Calculated properties

Calculations on the reaction Rh(acac)(cod)* + O* → Rh(acac)* + cyclo[CH(O)CH2CH2CHCHCH2CH2CH]* on Rh(111) precovered with 5.1 O per nm² (1.57 nm² cell, acac: acetylacetonate, cod: 1,5-cyclooctadiene) with optB88-vdW//rev-vdW-DF2 (remark: the same calculation in rev-vdW-DF2 missed its lab check on clean surfaces' barriers; the barrier may be far too high, as the path may not begin at the reactant's lowest pose; the path may rise further; only an estimate, as no saddle converged) yield an activation energy relative to the separately adsorbed reactants of 3.01 eV.